Computed values

Crystal, Case, Functional, Quadrupolar coupling constant CQ of ¹¹⁵In [MHz], Nuclear quadrupole coupling asymmetry η, Spin density integrated over the atom's Voronoi cell [electrons], Spin-up minus spin-down s occupation in the atom's PAW sphere [electrons]
bixbyite indium(III) oxide, "Mo-on-In substitution paired with a N-on-O substitution, charge +1, spin 1/2, on the In site with 6 O at a mean 2.19 Å, about C1 symmetry, nucleus: In with 5 O at 2.16 to 2.19 Å and 1 N at 2.40 Å, 3.31 Å from the atom with the most spin", DFT-HSE06, 181, 0.43, 0.001, 0.002